DFT results

When Ag2AsS2 (C2/m) is calculated with r²SCAN, the distance between the nearest arsenic and sulfur atoms is 2.22 angstrom and the distance between the nearest silver and sulfur atoms is 2.49 angstrom.